| Compound | Symmetry | Theory | Absorption cross section per particle volume (C_abs/V) for a small sphere immersed in water, 400 to 700 nm [μm²/μm³] | Absorption cross section per particle volume (C_abs/V) for a small sphere immersed in water, 700 to 1350 nm [μm²/μm³] |
|---|---|---|---|---|
| ordered Hf₀.₂₅Ti₀.₇₅C | Pm3̄m | r²SCAN | 13 | 5.9 |